germanium-doped wurtzite GaN (12.5% of the cation sites) with 4.17% compensating cation vacancies, σ = 0, single SQS configuration, Ga40Ge6N48 by DFT-r2SCAN (remark: not checked against measurements) => κ_⊥ (static, perpendicular to c, fixed strain) 9.82, κ_33 (static, fixed strain) 10.85